First-principles data

Task: estimate the LAK on r2SCAN geometries result for a Ga atom (bonded to 5 O; 3.89 Å from the defect) at an O vacancy holding one H (charge +1; as H on metal; the missing O was bonded to 2 In and 1 Zn; nearest metals In at 2.1 Å, In at 2.1 Å, Zn at 2.3 Å, Ga at 2.9 Å and Zn at 3.1 Å) in InGaZnO4 with an amorphous structure (remark: such values missed their lab check; a learned potential made the glass; the structure isn't a minimum in HSE06).
Answer: ⁷¹Ga QCC (C_Q) 14.1 MHz